First-principles data

Within r2SCAN, a neutral O monovacancy in Lu2Si2O7 (P43212, #96) (Wyckoff position 4a at (0.18, 0.18, 0), O-rich limit) is found to have an E_f of 6.11 eV.
Within r2SCAN+rVV10, a neutral H monovacancy in LuHCl (R-3m, #166) (μ_H at the H-rich limit) is found to have an E_f of 0.70 eV.
Within r2SCAN+rVV10, a neutral As monovacancy in SbAs3Se6 (P21/m, #11) (2e (0.91, 0.25, 0.15), As-rich environment) is found to have an E_f of 1.28 eV.
A neutral B monovacancy in BaSb2B4O12 (C2/c, #15) (8f position, fractional coordinates 0.12, 0.03, 0.89, boron-rich environment) was studied in r2SCAN, where its E_f equals 9.13 eV.
Within r2SCAN, a neutral B monovacancy in Ba2MgB6O12 (R-3, #148) (μ_B at the B-rich limit) is found to have an E_f of 9.13 eV.
Within r2SCAN, a neutral O monovacancy in beta-NaHSO4 (4e (0.28, 0.07, 0.13), O-rich environment) is found to have an E_f of 2.69 eV.
Within r2SCAN, a neutral Sr monovacancy in orthorhombic perovskite SrZrO3 (Pnma, #62) (μ_Sr at the Sr-rich limit) is found to have an E_f of 9.81 eV.
Within r2SCAN+U, a neutral Mo monovacancy in Sc3MoO7 (C2221, #20) (μ_Mo at the Mo-rich limit) (remark: Another defect let the crystal relax to a form that is 12 meV per atom lower, so the crystal is unstable at 0 K) is found to have an E_f of 4.89 eV.